{"formula": "germanium", "case": "Tiᵢ diffusion, singly positive, unpaired electrons: 3", "xc": "HSE06", "E_mig for 3D diffusion [eV]": 1.26}
{"formula": "MgPt₅P", "sg": "P4/mmm", "case": "(101) surface, Pt-terminated, with Pt and Pt beneath and, on the other side, Pt-terminated, with Pt and MgP beneath", "xc": "r2SCAN", "surface energy averaged over both terminations [J m⁻²]": 2.00, "mean tensile surface stress τ (in-plane average) [N/m]": 1.2}